Computed values

transition state for the gas-phase silylation reaction Nb(CH$_3$)$_3$Cl$_2$ + Si$_2$H$_6$ → Nb(SiH$_3$)(CH$_3$)$_3$Cl + SiH$_3$Cl, singlet-state reaction by ωB97X-D3(BJ) -> absolute frequency of the imaginary mode 270 cm^-1, d(Nb–Si) of the additional bond between the reactants 2.70 Å, MBO(Nb–Si) for the additional bond between reactants 1 and 2 0.42, d(Nb–H) of the additional bond between the reactants 2.00 Å, MBO(Nb–H) for the additional bond between reactants 1 and 2 0.27, net Hirshfeld charge on the first reactant moiety -0.03 e
transition state of the gas-phase reaction MoOF4 + HOSiH2OSiH2OH → Mo(OSiH2OSiH2OH)(OH)F4, singlet path; path: proton relay through the neighboring OH; second reactant: a molecular model of a pair of neighbouring silanols; surface modeled: silica by ωB97X-D3(BJ) -> absolute frequency of the imaginary mode 318 cm^-1, net Hirshfeld charge on the first reactant moiety -0.23 e
transition state of the gas-phase oxidative addition IrCp(CO) + CH3OH → IrH(CH3O)Cp(CO), singlet-state reaction by ωB97X-D3(BJ) -> absolute frequency of the imaginary mode 1309 cm^-1, net Hirshfeld charge on the first reactant moiety 0.08 e
transition state of the gas-phase reaction Zr(N(CH3)2)4 + SiH(NH2)3 → ZrH(N(CH3)2)3 + Si(NH2)3(N(CH3)2), singlet path; second reactant: a molecular model of a hydride on nitride; surface modeled: silicon nitride by ωB97X-D3(BJ) (remark: another of the model's groups binds in the highest saddle, which may lie too low) -> absolute frequency of the imaginary mode 80 cm^-1, d(Zr–N) of the additional bond between the reactants 2.42 Å, MBO(Zr–N) for the additional bond between reactants 1 and 2 0.36, d(Zr–Si) of the additional bond between the reactants 2.88 Å, MBO(Zr–Si) for the additional bond between reactants 1 and 2 0.24, net Hirshfeld charge on the first reactant moiety 0.02 e
transition state of the gas-phase protolysis SiH3N(CH3)2 + HCOOH → SiH2(N(CH3)2)(OCHO) + H2, singlet-state reaction by ωB97X-D3(BJ) -> absolute frequency of the imaginary mode 762 cm^-1, d(Si–H) of the additional bond between the reactants 2.20 Å, MBO(Si–H) for the additional bond between reactants 1 and 2 0.14, net Hirshfeld charge on the first reactant moiety 0.07 e
the transition state of the gas-phase insertion SiHCl3 + SiH2 → SiH3SiCl3, singlet path, step 2 of 2 by ωB97X-D3(BJ) -> absolute frequency of the imaginary mode 80 cm^-1, d(Si–H) of the additional bond between the reactants 1.50 Å, MBO(Si–H) for the additional bond between reactants 1 and 2 0.70, net Hirshfeld charge on the first reactant moiety 0.08 e
[HF···Si(OCH$_3$)(OSiH$_3$)$_3$]‡ transition state on the gas-phase pathway to Si(OH)(OSiH$_3$)$_3$ + CH$_3$F, singlet path; second reactant: a molecular model of a methoxy group; surface modeled: silica by ωB97X-D3(BJ) -> absolute frequency of the imaginary mode 809 cm^-1, net Hirshfeld charge on the first reactant moiety -0.16 e
transition state of the gas-phase oxidative addition Rh(acac) + H2 → RhH2(acac), singlet path, step 2 of 2; acac: acetylacetonate by ωB97X-D3(BJ) -> absolute frequency of the imaginary mode 426 cm^-1, net Hirshfeld charge on the first reactant moiety 0.09 e